Computed values

Task: estimate the DD-RSH-CAM result for Sn2PtSe6 (P-31m).
Answer: calculated min. direct gap 1.763 eV

Task: estimate the r²SCAN result for Ba2LaRuO6 (R-3) (+0.75% biaxial strain in the (0001) plane) (remark: not the ground state).
Answer: lowest ω_opt(Γ) (< 0 if imaginary) 57.53 cm⁻¹

Q: What does r²SCAN+D3(BJ) give for K2MgH3F (Immm)?
A: The lowest ω_opt(Γ) (< 0 if imaginary) is 116.7 cm⁻¹, the orientationally averaged electronic relative permittivity ε_r,∞ is 2.635 and the orientationally averaged refractive index in the long-wavelength limit is 1.623.

Task: estimate the PET-OMAD-S (machine-learned potential) result for ordered In0.6Ga0.4Sb (R3m).
Answer: E_f -0.08 eV per atom

Q: What does r²SCAN give for Al3InPAsSb2 (Amm2) (on the lattice of Al3GaPAsSb2)?
A: The mean nearest-neighbor separation is 2.472 angstrom and the average distance from the In site to its 4 nearest neighbors is 2.625 angstrom.

Q: What does HISS give for alpha-Ti (-2% uniaxial strain along [0001])?
A: The calculated energy band gap is 0.00 eV.
When unstrained Ti (P63/mmc) is measured, the band gap is 0 eV (a metal, no gap).

Task: estimate the AM05 result for MoRu2 (C2/c).
Answer: electronic density of states near the Fermi level (within about 0.2 eV) 0.827 states/eV per atom

Task: estimate the PET-MAD-S 1.6 (machine-learned potential) result for Ga2BSb3 (Imm2) (remark: without LO-TO splitting).
Answer: highest optical phonon frequency at Γ 539 cm⁻¹

Q: What does r²SCAN give for KLiZnO2 (P3m1)?
A: The mean atomic volume is 12.6 A^3/atom.

Q: What does GGA-PBEsol give for Tl6MoO12 (R-3)?
A: The lowest ω_opt(Γ) (< 0 if imaginary) is -81.61 cm⁻¹.

Task: estimate the MGGAC result for VPtSi (Pnma) (remark: not the ground state).
Answer: magnetic moment 0.43 μ_B/atom

Task: estimate the r²SCAN result for CdHgZnSe3 (Cm) (remark: without LO-TO splitting).
Answer: highest optical phonon frequency at Γ 209 cm⁻¹